First-principles data

Within rVV10, a sheet of RhNi3Se8 (space group P-3m1) (2-layer-thick film) is found to have a density of states within about 0.2 eV of the Fermi level of 0.379 states/eV per atom.